Simulation summary

Q: What does GFN1-xTB (tight binding) give for ordered CuCl0.5Br0.5 (#156) (remark: without LO-TO splitting)?
A: The highest zone-center phonon is 238 cm⁻¹.

Task: estimate the DFT-PBEsol result for ThCdSe3 (#63) (remark: doubtful).
Answer: hole mass (harmonic mean over directions) 0.274 m_e